We ran DFT (PBE) on rhombohedral La<sub>2</sub>Os<sub>3</sub>Tc<sub>9</sub>Th<sub>4</sub> (0001) (R-3m, No. 166) and found that its work function is 2.42 eV.

We ran r2SCAN+rVV10 on orthorhombic CaHfIr<sub>2</sub> (010) (Cmcm, No. 63) and found that its work function is 3.29 eV.

We ran r2SCAN meta-GGA on orthorhombic CaGe<sub>3</sub>Th (010) (Cmcm, No. 63) and found that its work function is 2.34 eV.

When the (111) surface of BaNi2As2 (P4/mmm) is calculated with r2SCAN meta-GGA, the work function is 3.56 eV.

We ran r2SCAN+rVV10 on hexagonal Ba<sub>3</sub>MgS<sub>3</sub>Te<sub>2</sub> (10-10) (P6<sub>3</sub>/mcm, No. 193) and found that its work function is 3.97 eV.

We ran DFT (PBE) on orthorhombic S<sub>3</sub>Th<sub>2</sub> (110) (Pnma, No. 62) and found that its work function is 3.86 eV.

When hexagonal AcGaGe (10-12) (P6<sub>3</sub>/mmc, No. 194) is calculated with r2SCAN meta-GGA, the work function is 3.57 eV.

When the (001) surface of Ca4LaO5 (I4/m) is calculated with r2SCAN meta-GGA, the work function is 2.95 eV.

We ran r2SCAN meta-GGA on B2 IrLu (221) and found that its work function is 3.45 eV.

We ran r2SCAN+rVV10 on tetragonal Cu<sub>2</sub>LiP<sub>2</sub> (100) (I4/mmm, No. 139) and found that its work function is 4.28 eV.

When tetragonal As<sub>4</sub>BaCsNi<sub>4</sub> (001) (P4/mmm, No. 123) (no spin) is calculated with DFT (PBE), the work function is 1.06 eV.

When cubic AuMoTa<sub>2</sub> (110) (Fm-3m, No. 225) is calculated with r2SCAN+rVV10, the work function is 4.80 eV.

We ran DFT (PBE) on the (010) surface of BaSrAgGe2 (Cmcm) and found that its work function is 1.87 eV.

We ran r2SCAN+rVV10 on rhombohedral C<sub>2</sub>MoTa (10-17) (R-3m, No. 166) and found that its work function is 3.85 eV.

We ran r2SCAN meta-GGA on orthorhombic Ca<sub>2</sub>GeIr<sub>2</sub> (001) (Immm, No. 71) and found that its work function is 2.04 eV.

When tetragonal AuTh<sub>2</sub> (211) (I4/mcm, No. 140) is calculated with DFT (PBE), the work function is 3.49 eV.

When orthorhombic BiPdSr (101) (Pnma, No. 62) is calculated with r2SCAN+rVV10, the work function is 2.80 eV.

When orthorhombic OsPtSi (212) (Pnma, No. 62) is calculated with r2SCAN meta-GGA, the work function is 5.13 eV.

We ran r2SCAN+rVV10 on hexagonal AsPdSr (0001) (P6<sub>3</sub>/mmc, No. 194) and found that its work function is 1.60 eV.

When the (001) surface of WSi (P4/nmm) is calculated with DFT (PBE), the work function is 4.17 eV.

We ran r2SCAN+rVV10 on the (001) surface of NiTi2S4 (C2/m) and found that its work function is 4.70 eV.

When cubic LiPaRh<sub>2</sub> (110) (Fm-3m, No. 225) is calculated with r2SCAN meta-GGA, the work function is 3.54 eV.

We ran r2SCAN+rVV10 on tetragonal GaPPt<sub>5</sub> (112) (P4/mmm, No. 123) and found that its work function is 5.39 eV.

When C49 Si<sub>2</sub>Zr (130) is calculated with r2SCAN+rVV10, the work function is 4.28 eV. In experiments on Si2Zr (Cmcm), the work function is 3.9 eV.

We ran r2SCAN meta-GGA on orthorhombic RhTh<sub>3</sub> (001) (Pnma, No. 62) and found that its work function is 3.16 eV.

When tetragonal BaGe<sub>2</sub>Pd<sub>2</sub> (001) (I4/mmm, No. 139) is calculated with r2SCAN+rVV10, the work function is 1.46 eV.

When orthorhombic BaIr<sub>2</sub>Pa (001) (Pmmn, No. 59) is calculated with r2SCAN meta-GGA, the work function is 1.83 eV.

When hexagonal AlBaSi (10-12) (P6<sub>3</sub>/mmc, No. 194) is calculated with DFT (PBE), the work function is 3.16 eV.

We ran DFT (PBE) on the (112) surface of BaPtCd2 (Cmcm) and found that its work function is 3.00 eV.

We ran r2SCAN+rVV10 on the (331) surface of Heusler Ru2TiSn (Fm-3m) and found that its work function is 4.14 eV.

When the (100) surface of rock-salt ThN (Fm-3m) is calculated with r2SCAN+rVV10, the work function is 2.53 eV. Experimentally, ThN (Fm-3m) has a work function of 3.1 eV.

We ran r2SCAN meta-GGA on the (001) surface of Mg3Pt4Zn (P4/mmm) and found that its work function is 4.17 eV.